According to ωB97M-V/SMD//B3LYP-D4, the wet-etch step in which aqueous HF₂⁻ breaks the Ge-O bond of the GeO₂ cluster model Ge(OH)₃-OGe(OH)₃ (3 added explicit waters, c(etchant) = 1 mol/L, along the associative path) (remark: this method missed its lab check) has a Gibbs free energy of the product complex relative to the separated reactants at 25 °C of 9.0 kJ mol⁻¹.
At the ωB97M-V/SMD//B3LYP-D4 level, the aqueous cleavage of the Al-Sb bond of Al(OH)2(H2O)-SbH2 (a cluster model of AlSb) by HCl (3 further explicit waters, etchant at 1 mol/L, its parts already together, a path on which the metal first binds the new group) (remark: this method missed its lab check; includes the metal's uptake of water; the metal may hold too few waters) shows a Gibbs free energy of the product complex relative to the separated reactants at 25 °C of -87.8 kJ mol⁻¹.
At the ωB97M-V/C-PCM//B3LYP-D4 level, HF₂⁻-mediated Si–N bond breaking in the SiF₃-NHSiH₃ cluster model of silicon nitride in water (3 added explicit waters, c(etchant) = 1 mol/L, along the associative path) (remark: this method missed its lab check) shows a Gibbs free energy of the product complex relative to the separated reactants at 25 °C of -78.6 kJ mol⁻¹.
According to LC-ωPBE-D3(BJ)/SMD//B3LYP-D4, acid hydrolysis of the Si–O bond in the SiO₂ cluster model Si(OSiH₃)(OH)₂-OSiH₃ by aqueous H₃O⁺ (3 added explicit waters, c(etchant) = 1 mol/L, along the associative path) (remark: this method missed its lab check; probably too high, as the hydronium must stay beside the bond) has a Gibbs free energy of the product complex relative to the separated reactants at 25 °C of 54.9 kJ mol⁻¹.
At the r2SCAN-D4/SMD//B3LYP-D4 level, the NH₃-facilitated reaction of water with SiH₂(SiH₃)-SiH₃ (a silicon cluster model) that breaks the Si–Si bond in aqueous solution (3 added explicit waters, c(etchant) = 1 mol/L, along the associative path) (remark: this method missed its lab check) shows a Gibbs free energy of the product complex relative to the separated reactants at 25 °C of -40.4 kJ mol⁻¹.
At the ωB97M-V/SMD//B3LYP-D4 level, germanium–hydrogen bond scission in Ge(OH)₃-H on reaction with OH⁻ under aqueous conditions (3 added explicit waters, c(etchant) = 1 mol/L, along the associative path) (remark: this method missed its lab check) shows a Gibbs free energy of the product complex relative to the separated reactants at 25 °C of -14.6 kJ mol⁻¹.
According to LC-ωPBE-D3(BJ)/SMD//B3LYP-D4, the reaction of H₃PO₄ with Ge(OH)₂F–OSiH₃ (model compound for oxidized SiGe) that cleaves the Ge–O linkage in aqueous solution (3 added explicit waters, c(etchant) = 1 mol/L, along the associative path) (remark: this method missed its lab check) has a Gibbs free energy of the product complex relative to the separated reactants at 25 °C of 23.5 kJ mol⁻¹.
According to ωB97M-V/C-PCM//B3LYP-D4, the Si–O bond-breaking reaction in aqueous OH⁻ etching of strained SiO₂, modeled at Si(OH)₂-O in the ring cluster Si(OH)₂O(SiH₂O) (3 added explicit waters, c(etchant) = 1 mol/L, along the associative path) (remark: this method missed its lab check) has a Gibbs free energy of the product complex relative to the separated reactants at 25 °C of -123.3 kJ mol⁻¹.